the gas-phase dissociative ionization e⁻ + MoMe(CO) → MoMe⁺ + CO + 2 e⁻; B2GP-PLYP-D3(BJ)//ωB97X-D3(BJ) (remark: not checked against measurements); thermochemical threshold energy at 0 K: 8.23 eV
gas-phase dissociative electron attachment e⁻ + ZrMeF2 → ZrF2 + CH3⁻; r2SCAN-D4//ωB97X-D3(BJ) (remark: not checked against measurements; a ground state's spin is unsure); thermochemical threshold energy at 0 K: 3.16 eV
Pca2₁ Hf0.5Zr0.5O2 with 6.25% Ge on the cation sites, (001) film with ε_xx = ε_yy = -1% in the film plane, one Hf15Zr15Ge2O64 SQS supercell, homogeneous reversal via space group Pbcm, O atoms traversing the cation planes; PBEsol (remark: not checked against measurements); switching barrier: 150.8 meV per formula unit; energy of the reversed state relative to the start, with the dopants left in place: 1.1 meV per formula unit; spontaneous polarization (half the charge switched along c): 74.7 μC/cm²
formation of the CH2F⁺/H⁻ ion pair in electron collisions with free CH3F molecules; r2SCAN-D4//ωB97X-D3(BJ) (remark: not checked against measurements); thermochemical threshold energy at 0 K: 12.64 eV
GaInZnO4 (space group R3m), substitutional Hf impurity at the Ga site, ordered structure, +1 charge state, defect concentration 1×10²⁰ cm⁻³, 300 K, RTA, electron-phonon scattering neglected; HSE06 (partly with r2SCAN force constants) + T-matrix and Boltzmann transport (remark: the same calculation in r2SCAN missed its lab check on dopants that give free carriers; the defect's scattering is probably a little low; the real, disordered material conducts heat much less well); phonon frequency (below which 50% of the heat is carried): 1.6 THz; phonon mean free path (below which 50% of the heat is carried): 220 nm
a-Zn2SiO4, reaction Si-O + H2O → Si-OH + H-O of one molecule with one Si-O bond, at a representative 1.66 Å Si–O bond, with the attacked Si coordinated by 4 O, and the leaving O by 2 Si and 1 Zn at 120° and 121° to that bond; r2SCAN+rVV10 (remark: a learned potential made the glass; the highest of 2 saddles); calculated gap of the cell at Γ (at the transition state): 2.74 eV
reaction MoCl* → Mo* + Cl* on Mo/N-terminated β-Mo2N(001); optB88-vdW//rev-vdW-DF2 (remark: this method puts whole depositions too far uphill); reaction energy (each species adsorbed separately): 0.42 eV
initially pristine (10-10) surface of β-Si3N4 in which 4.5 nitrogen atoms per nm² have each been exchanged for 3 Cl, reaction N(surface) + 3/2 Cl2(g) → 3 Cl(surface) + 1/2 N2(g), A = 1.32 nm² per surface cell; rev-vdW-DF2//r2SCAN+rVV10 (remark: not checked against measurements; a rebuilt layer, which a real surface needn't reach); mean reaction energy (from zero up to this coverage): -5.59 eV
gas-phase reaction LiEt → LiH + C2H4; ωB97M(2)//PBE0-D3(BJ) (remark: not checked against measurements); reaction enthalpy at 298 K: 83.1 kJ/mol
Pt(111) (clean surface), reaction [C4H9S]* + MoO2Cl2 → Cl* + [C4H9S]MoO2Cl at a full inhibitor layer of butanethiol (bound by BuSH → C4H9S* + ½ H2; 5.4 per nm²), less one molecule per cell,, at a gas pressure of 10 Pa, in a 1.67 nm² simulation cell; transition-state theory on r2SCAN+rVV10 (remark: not checked against measurements; from a constrained structure, not a true saddle; the products lie above the transition state; the top may be a constrained point on the way into the layer; with estimated vibrations); log10 of the reaction probability per collision (400 °C): -8.3
amorphous In-Zn oxide (In:Zn = 5:1), In atom (bonded to 6 O; 3.88 Å from the defect) at interstitial H (charge -1; as H on metal; nearest metals In at 1.9 Å, In at 2.0 Å, In at 2.2 Å, In at 3.2 Å and Zn at 3.3 Å); r²SCAN (remark: such values missed their lab check, which had only other elements; a learned potential made the glass; usually not the lowest form at this charge); quadrupole coupling C_Q of ¹¹⁵In: 148 MHz; field-gradient asymmetry η: 0.75
MoO2Br2 on H-precovered Mo(110) (10.7 H/nm²), lateral cell area: 1.12 nm²; rev-vdW-DF2 (remark: it may split as it lands); shortest bond from adsorbate Mo to surface Mo: 2.49 Å; shortest bond from adsorbate Br to surface Mo: 2.69 Å; shortest bond from adsorbate O to surface Mo: 2.06 Å; longest Mo-Br bond length within the adsorbate: 2.81 Å; longest Mo-O bond length within the adsorbate: 2.12 Å
corundum (Al2O3), substitutional C impurity at the Al site complexed with the O self-interstitial, charge 0, spin 1/2, about C1 symmetry, nucleus: O with 4 Al at 1.82 to 2.08 Å, 2.23 Å from the atom with the most spin; HSE06 (remark: this charge is never the stable one); principal ¹⁷O hyperfine value (smallest in size): -14.2 MHz; principal ¹⁷O hyperfine value (middle in size): -14.3 MHz; principal ¹⁷O hyperfine value (largest in size): -44.0 MHz; core-polarization part of the isotropic ¹⁷O hyperfine coupling: 7.73 MHz
gas-phase silylation MoH2Cp2 + Si2H6 → MoH(SiH3)Cp2 + SiH4; PW6B95-D3(BJ)//ωB97X-D3(BJ) (remark: not checked against measurements); reaction enthalpy at 298 K: -44.3 kJ/mol
ferroelectric TaLiO3 (space group R3c), W interstitial defect; r²SCAN (remark: the guest may have taken a host atom's site); distance from the W atom to its nearest neighbour, O (charge +6): 1.84 Å; distance from the W atom to its nearest neighbour, O (charge +5): 1.85 Å; distance from the W atom to its nearest neighbour, O (charge +4): 1.96 Å; distance from the W atom to its nearest neighbour, O (charge +3): 2.08 Å; distance from the W atom to its nearest neighbour, O (charge +2): 2.11 Å
gas-phase dissociation AlH2(nPr)⁺ → AlH(nPr)⁺ + H; ωB97M-V//ωB97X-D3(BJ) (remark: not checked against measurements); dissociation energy at 0 K: 1.02 eV
non-crystalline SiCN hydrogenated to 21 at.% H (cell formula Si46N32C26H28), one Ne atom, solute at rest in its lowest-energy site in one amorphous cell, centred 2.21 Å from the nearest atom of the solute-free host, minimum solute–host separation r(Ne–H) = 2.22 Å; r2SCAN+rVV10 (remark: the glass is a bond-switching model); harmonic wavenumber of the guest with the glass held still (highest mode): 120 cm-1; harmonic wavenumber of the guest with the glass held still (2nd highest mode): 100 cm-1; harmonic wavenumber of the guest with the glass held still (3rd highest mode): 60 cm-1
adsorbed CHCC on Ru(10-15); optB88-vdW//rev-vdW-DF2 (remark: the same calculation in rev-vdW-DF2 missed its lab check); formation energy (against CH4(g) and H2(g)): 3.04 eV
amorphous SiO2 network averaging 1/6 OH group per Si atom (model stoichiometry Si36O75H6), reaction Si-OH + HF → Si-F + H2O of one molecule with one Si-OH bond, arithmetic mean across 3 typical bonds; rev-vdW-DF2 on r2SCAN+rVV10 geometries (remark: the same calculation in r2SCAN+rVV10 missed its lab check on reaction energies; the glass is a bond-switching model); reaction energy (from the free gas and the empty glass, with the by-product removed to the gas, negative if favourable): -0.23 eV
substrate-free ZrO2 film 6 cation layers thick, cut parallel to the (110) plane of the tetragonal P42/nmc crystal, 3.6 × 3.6 × 5.2 Å cell setting, bare surfaces, lateral lattice parameters relaxed, areas from the unrelaxed slab; HSE06 on r2SCAN+rVV10 geometries (remark: not checked against measurements; the k-mesh can miss a band edge); ionisation energy (mean of both faces): 8.38 eV; electron affinity (mean of both faces): 3.49 eV; calculated band gap (counting any surface states): 4.89 eV
amorphous phase of In-Ga-Zn-O with 10:1:1 cation stoichiometry, In atom (neighbours O at 1.97, 2.09, 2.10, 2.23 and 2.33 Å; nearest metal In at 3.13 Å; 2.97 Å from the defect) at interstitial H (charge 0; as H on metal; nearest metals Zn at 1.8 Å, In at 2.4 Å, Ga at 2.7 Å, In at 3.0 Å and Ga at 3.1 Å); LAK on r2SCAN geometries (remark: a learned potential made the glass; the isotropic part lacks core polarization; this form is never the stable one in HSE06); isotropic ¹¹⁵In hyperfine coupling: -26.5 MHz; principal ¹¹⁵In hyperfine value (smallest in size): -25.1 MHz; principal ¹¹⁵In hyperfine value (middle in size): -26.0 MHz; principal ¹¹⁵In hyperfine value (largest in size): -28.2 MHz
an O vacancy in amorphous In-Ga-Zn oxide (In:Ga:Zn = 2:1:2), mean over sites; DD-PBE0 (remark: a learned potential made the glass; not checked against measurements; in r2SCAN it would probably ionise first at most sites; a larger cell would probably lower r2SCAN's barrier at most sites); lowest single-hop barrier (charge 0, the vacancy moves): 2.09 eV
a-SiOCN (11 at.% H, Si40O40N18C10H14 supercell), reaction Si-N + NH3 → Si-NH2 + H-N of one molecule with one Si-N bond, attack on one representative Si center with 2 O, 1 N and 1 C neighbors, breaking its 1.73 Å bond to the N that bridges 3 Si at 116° and 118° to that bond; PBE0-D3(BJ) on r2SCAN+rVV10 geometries (remark: the glass is a bond-switching model); calculated gap of the cell at Γ (before the molecule comes): 6.46 eV; calculated gap of the cell at Γ (with the molecule beside it, before it reacts): 6.41 eV
AlCo (space group Pm-3m), suspended (111)-oriented film, 1.87 nm in thickness,, 23 atomic layers, symmetric Al termination; RPBE on rescaled PBEsol geometries (remark: not checked against measurements); excess energy over the bulk crystal (0 K, surplus atoms referred to Al metal): 0.128 eV/atom; excess energy per nominal surface area (0 K, surplus atoms referred to Al metal): 1.65 J/m²
amorphous Ga2O3, Ga atom (bonded to 4 O at 1.82 to 1.88 Å), non-defective cell, melt-quench realization 3; r²SCAN (remark: such values missed their lab check; a learned potential made the glass); quadrupole coupling C_Q of ⁷¹Ga: 23.5 MHz; field-gradient asymmetry η: 0.10
gas-phase reaction SnMe3(iBu) → SnHMe3 + Me2C=CH2; ωB97M-V//PBE0-D3(BJ) (remark: not checked against measurements); reaction enthalpy at 298 K: 89.2 kJ/mol; Gibbs energy of reaction at 298 K and 1 bar: 42 kJ/mol; Gibbs energy of reaction at 500 K and 1 bar: 7 kJ/mol; Gibbs energy of reaction at 700 K and 1 bar: -28 kJ/mol
reaction TiF4* + AlCl2* → AlCl2F* + TiF3* on the Al-terminated Al3Ti(110) surface; RPBE//rev-vdW-DF2 (remark: this method puts whole depositions too far uphill); reaction energy (each species adsorbed separately): 0.35 eV
AlRu (space group Pm-3m), surface step running in the [011] direction on the (100) facet with aluminum termination, stoichiometric step of single-layer height, not reconstructed, (3 -1 1) vicinal model, terrace width = 6.3 Å, energetically preferred edge termination (PBEsol, midpoint chemical potentials), lowest edge coordination number 6 at Al, reported for the Al site of coordination number 10 (r_cut = 3.09 Å); PBEsol; outward displacement from the bulk site (normal to the vicinal surface): 0.00 Å; mean change in its bond lengths from the bulk: -0.2 %
near-interface oxygen vacancy in a-Al2O3/a-In3GaZn2O8, at a depth of 5.2 Å in amorphous Al2O3 from interface 1, 4-fold coordinated by Al; HSE06 (remark: one site in one model; one charge is only metastable; this method missed its lab check; includes rebonding); vertical level above valence band of amorphous In3GaZn2O8 (charge 0 to +1): 1.51 eV; relaxation energy after the vertical transition (charge 0 to +1): 1.65 eV; mass-weighted displacement ΔQ between the charge states (+1/0): 4.0 amu^½ Å
a-SiO2 (4.1 OH/nm²), reaction [CH3O3S]* + Ru(EtCp)2 → EtCp* + [CH3O3S]Ru(EtCp) (Ru(EtCp)2 = bis(ethylcyclopentadienyl)ruthenium) at a full inhibitor layer of methanesulfonic acid (bound by MeSO3H + OH* → CH3SO3* + H2O; 3.4 per nm²), slab cell with a surface area of 1.45 nm²; rev-vdW-DF2//r2SCAN+rVV10 (remark: not checked against measurements; from a constrained structure, not a true saddle; one patch of a glass that a learned potential made; the constraint may raise the top; the slab has a lower form); transition-state energy (relative to the separated reactants): 2.94 eV; activation barrier (from the adsorbed state): 3.63 eV
H/Si(111) at a coverage of one H on every top-layer Si atom, etch step (*Si)SiF3 + HCl(g) → *SiH + SiClF3(g) (HCl breaking the last Si-Si back bond), 1.15 nm² slab model; HSE06-D3(BJ)//r2SCAN+rVV10 (remark: its k-points omit Γ, so the gap may be too wide); calculated gap of the thin slab with its surface states (before the step): 1.85 eV; highest occupied level of the slab (before the step, relative to vacuum): -5.75 eV; lowest unoccupied level of the slab (before the step, relative to vacuum): -3.90 eV; calculated gap of the thin slab with its surface states (at the transition state): 1.85 eV; calculated gap of the thin slab with its surface states (after the step, with any gaseous product gone): 1.85 eV; highest occupied level of the slab (after the step, with any gaseous product gone, relative to vacuum): -5.30 eV
free pair of neutral magnesium and potassium atoms, lowest electronic state found, relative to the separated-atom limit; scalar-relativistic MP2 (remark: not checked against measurements); interaction energy (1.5 Å apart): 13.38 eV; interaction energy (1.6 Å apart): 10.04 eV; interaction energy (1.8 Å apart): 6.129 eV; interaction energy (2 Å apart): 4.033 eV; interaction energy (2.2 Å apart): 2.680 eV; interaction energy (2.4 Å apart): 1.754 eV